compound & symmetry & case & functional & remark & result & experiment \\
\hline
triclinic PbCsSe$_3$ & P-1 & - & HSE & - & calculated band gap 1.46 eV & - \\
hexagonal Cr$_3$Mo$_4$ & P6/mmm & neutral molybdenum vacancy (14-fold site), 28-atom simulation cell, Cr-rich chemical potentials & GGA-PBEsol & - & E$_f$ 2.86 eV & - \\
tetragonal AlPd$_5$Hf & P4/mmm & cadmium atom occupying a palladium lattice site (12-fold site), 1 out of 20 & r²SCAN & - & lattice constant a 4.055 angstrom; cell length c 6.844 angstrom; avg. dopant–NN distance (12 neighbors) 2.855 angstrom; volumetric strain based on volume per atom 1.185 % & - \\
orthorhombic CdZnPd$_2$PtNiSc$_2$ & I2$_1$2$_1$2$_1$ & - & r²SCAN & - & DOS near E$_F$ (about ±0.4 eV) 0.469 states/eV per atom; excess enthalpy over a mechanical mixture of P-4m2 Sc$_2$Pt$_2$Pd$_2$ZnCd and P-4m2 Sc$_2$Ni$_2$Pd$_2$ZnCd 6.947 meV/atom & - \\
tetragonal Ag$_2$Au$_4$Ca & I4/mmm & neutral interstitial silver, periodic cell with 28 atoms & DFT-LDA & - & DOS near E$_F$ (about ±0.4 eV) 0.302 states/eV per atom & - \\
Pt5NiAs & Pmmm & Sb substituting for As, 1 in 4 & GGA-PBEsol & - & substitutional energy 0.09 eV & - \\
tetragonal Pt$_5$Cr(101) & P4/mmm & thickness t = 10.6 Å & HSE & - & calculated band gap 0.00 eV & - \\
tetragonal SnPd$_6$Cr & P4/mmm & - & DFT-LDA & - & DOS near E$_F$ (about ±0.4 eV) 0.968 states/eV per atom; spin polarization ratio near the Fermi energy 46.17 %; maximum atom-resolved spin moment 2.819 μ_B & - \\
monoclinic HgAg$_2$SiOTeSe$_2$ & Cm & - & HSE & - & mean atomic volume 25.5 Å3/atom & - \\
monoclinic Au$_2$K$_3$RbP$_2$ & Pm & neutral rubidium vacancy, periodic cell with 32 atoms & r²SCAN & - & calculated widest band gap in the vicinity of the Fermi level 1.159 eV; calculated ε(lowest unoccupied) − ε(highest occupied) 0.000 eV & - \\
Cd5S2Se3 & I-4m2 & neutral Cd vacancy (next to 4 S), 30-atom cell & r²SCAN & - & mean outward NN displacement Δr around the defect -0.021 angstrom; displacement d$_{max}$ of the most displaced host atom 0.155 angstrom & - \\
monoclinic VNbTa$_3$ & C2/m & - & vdW-DF2 & - & DOS near E$_F$ (about ±0.4 eV) 1.428 states/eV per atom & - \\
hexagonal GaInSc$_4$N$_2$ & P-6m2 & - & r²SCAN+SOC & doubtful: it includes the strain energy of another functional's geometry & formation energy from the elements -1.36 eV per atom & - \\
monoclinic GaIn$_3$Te$_{10}$ & Cm & - & HSE06+D3 & - & calculated band gap 1.31 eV & - \\
monoclinic CdRb$_2$SbH & P2$_1$/m & - & PET-OMat-S (machine-learned potential) & - & shear modulus (VRH average) 7.11 GPa; E$_{Hill}$ 17.85 GPa; ν (Hill average) 0.255; longitudinal acoustic velocity (polycrystalline average) 2.414 km/s; aggregate shear-wave velocity V$_S$ 1.384 km/s; Debye temperature from elastic wave velocities 138.2 K & - \\
trigonal TiHfN & P3m1 & neutral interstitial titanium, periodic cell with 27 atoms & DFT-LDA & - & DOS near E$_F$ (about ±0.4 eV) 0.596 states/eV per atom & - \\
La2PdAgGe2 & P-6m2 & neutral La vacancy, 24-atom cell, from the pure elements & PET-MAD-S 1.6 (machine-learned potential) & - & E$_f$ 4.45 eV & - \\
NbAu2Zn3 & P4/mmm & neutral Zn vacancy (next to 8 Au and 4 Zn), 24-atom cell, from the pure elements & PET-OMat-S (machine-learned potential) & - & E$_f$ 0.63 eV & - \\
tetragonal InCu & I4/m & neutral interstitial indium, 24-atom simulation cell, In-rich chemical potentials & PET-MAD-S 1.6 (machine-learned potential) & - & E$_f$ 0.69 eV & - \\
TiCu3Al2 & P63/mmc & - & GGA-PBEsol & - & lowest optical phonon frequency at Γ (imaginary shown as negative) 75.87 cm^-1 & - \\
trigonal SnGe$_4$Si & P3m1 & - & r²SCAN & - & lattice constant a 4.095 angstrom; cell length c 10.02 angstrom & - \\
monoclinic Al$_2$Zn$_3$Ag$_3$ & C2/m & - & GGA-PBEsol & - & incompressibility 96 GPa & - \\
monoclinic Ni$_2$WTiSi$_2$(010) & P2$_1$/m & thickness t = 3.6 Å & HSE & - & work function Φ 4.56 eV & - \\
rhombohedral NbLa$_2$MgO$_6$ & R-3 & - & GGA-PBEsol & - & formation energy from the elements -3.10 eV per atom & - \\
monoclinic Zr$_3$Hf$_3$P$_2$As$_2$ & Cm & - & MS0 & doubtful: it includes the strain energy of another functional's geometry & formation energy from the elements -0.91 eV per atom & - \\
hexagonal AlV$_4$MgC$_2$ & P-6m2 & lead atom occupying an aluminum lattice site, 1 out of 4 & r²SCAN & - & DOS near E$_F$ (about ±0.4 eV) 0.639 states/eV per atom & - \\
infinite-layer CuCaO$_2$ & - & - & r²SCAN & - & stiffness matrix element C33 200.0 GPa; stiffness matrix element C44 42.15 GPa; ν (Hill average) 0.270; longitudinal acoustic velocity (polycrystalline average) 7.034 km/s; aggregate shear-wave velocity V$_S$ 3.949 km/s; Debye temperature from elastic wave velocities 576.1 K & - \\
tetragonal Fe$_2$ThGe$_2$ & I4/mmm & neutral iron-on-germanium antisite, periodic cell with 25 atoms & GGA-PBEsol & - & DOS near E$_F$ (about ±0.4 eV) 0.890 states/eV per atom; spin polarization ratio near the Fermi energy -1.59 %; net magnetic moment of the simulation cell (spin only) 3.461 μ_B; maximum atom-resolved spin moment 1.725 μ_B & - \\
Y5RuCu4 & P4/mmm & (110) surface, 7.2 Å film & r²SCAN & - & work function Φ 3.36 eV & - \\
tetragonal Al$_8$Ru$_3$Co$_3$Pt$_2$ & I4/mmm & - & PET-OMat-S (machine-learned potential) & - & mean atomic volume 13.1 Å3/atom & - \\
tetragonal Cu$_2$PdHf$_2$(100) & P4/mbm & thickness t = 10.2 Å & r²SCAN & - & work function Φ 3.71 eV & - \\
rhombohedral ZrS$_2$ & R-3m & atomically thin sheet, 4L & HSE06+D3 & - & calculated band gap 1.82 eV & bulk ZrS2 (C6, P-3m1): band gap = 1.68 eV (indirect) \\